Crystal	Space group	Theory	c13 [GPa]	c33 [GPa]	c44 [GPa]	Poisson's ratio (Voigt–Reuss–Hill average)	Polycrystalline longitudinal sound velocity [km/s]	Polycrystalline transverse sound velocity [km/s]
magnesium cadmium zinc sulfide Mg3CdZn4S8	P3m1, no. 156	PBEsol	43.93	118.9	19.19	0.341	5.334	2.622